Compound  Symmetry  Case  Theory  Remark  DOS near EF (about ±0.2 eV) [states/eV per atom]
BaPdGe₂  R-3m  (11-20) slab, 6.4 Å thin film  HSE03+SOC  doubtful  0.414